{"compound": "ordered In0.5Ga0.5Te0.75Se0.25", "space_group": "No. 42", "method": "PBEsol", "remark": "doubtful: the cell and its end members may not have kept one structure", "formation energy referenced to the I4/mcm phases of InGaSe2 and InGaTe2 [meV/atom]": 7.700}